Calculated properties

2-atom copper cluster on the α-cristobalite SiO2(101) surface functionalized with 4.9 Si-CH3 groups/nm², most favorable stacked or standing-up configuration by r2SCAN+rVV10 → shortest Cu-Cu bond length in the cluster 2.19 angstrom, distance to the nearest surface O atom 2.00 angstrom, cluster charge by Bader (QTAIM) partitioning 0.01 e, net Hirshfeld spin moment of the cluster 0.0 μ_B, E_adh, frozen free-cluster reference (positive = bound) 1.01 eV